Simulation summary

## TiV2RuN4 [P-3m1]
HSE06 results
density of states N(E) averaged over approximately EF ± 0.2 eV: 0.289 states/eV per atom